First-principles data

Calculations on Sc₂RuAu (311) in Fm3̄m with r²SCAN+rVV10 yield a vacuum work function of 3.53 eV. With r²SCAN+rVV10, we obtain for YCu (221) in Pm3̄m a vacuum work function of 3.08 eV. Calculations on RbAu₃Ga₂ (210) in Pnma with r2SCAN meta-GGA yield a vacuum work function of 3.19 eV. With DFT (PBEsol), we obtain for the (100) surface of Sr2Ag2Al in Fdd2 a vacuum work function of 2.94 eV. Calculations on the (110) surface of CaZrPd2 in Fm-3m with r2SCAN meta-GGA yield a vacuum work function of 3.13 eV. Calculations on Ti₂Ir₆B (110) in Fm3̄m with r2SCAN meta-GGA yield a vacuum work function of 4.64 eV. Calculations on YRuIn₅ (112) in P4/mmm with r2SCAN meta-GGA yield a vacuum work function of 4.16 eV. With r²SCAN+rVV10, we obtain for ZrGe₂ (010) in Cmcm a vacuum work function of 4.32 eV. Calculations on the (112) surface of TaPd12Sn3 in P4/mmm with RPBE yield a vacuum work function of 4.39 eV. With r2SCAN meta-GGA, we obtain for Y₂Zn₃ (121) in Immm a vacuum work function of 3.53 eV. Calculations on α2-Ti₃Ga (0001) with r2SCAN meta-GGA yield a vacuum work function of 4.25 eV. With r2SCAN meta-GGA, we obtain for LaPt₂Zn₄ (111) in P4₂/mnm a vacuum work function of 3.51 eV. With r2SCAN meta-GGA, we obtain for DyCu₂Ge₂ (103) in I4/mmm a vacuum work function of 4.16 eV. Calculations on Sc₃VN₄ (201) in Cmmm with r2SCAN meta-GGA yield a vacuum work function of 2.93 eV. With r2SCAN meta-GGA, we obtain for the (107) surface of Zr3Ag4 in I4/mmm a vacuum work function of 3.98 eV. Calculations on Ba₂GaN (151) in Cmcm with r2SCAN meta-GGA yield a vacuum work function of 1.68 eV.